With DFT (r2SCAN), we obtain for the (010) surface plane of LaCo4Al (Cmmm, orthorhombic) a surface formation energy of 1.41 J/m².